Computed values

r2SCAN meta-GGA run on In-Ga-Zn oxide (amorphous, 1:2:1 metal atomic ratio), In atom (bonded to 5 O; 3.59 Å from the defect) at an O vacancy holding two H (charge 0; as two H on metals; the missing O was bonded to 2 Ga and 1 Zn; nearest metals Ga at 1.7 Å, Zn at 2.6 Å, Ga at 2.6 Å, Ga at 3.1 Å and Ga at 3.1 Å) (remark: not checked against measurements; a learned potential made the glass; includes a lasting rearrangement of the glass; with the core hole its sign may differ) finished: initial-state contribution to the In 1s binding energy shift from the average over In atoms in the defect-free film = -0.36 eV, change in the atom's initial-state In 1s binding energy on introducing the defect = 0.06 eV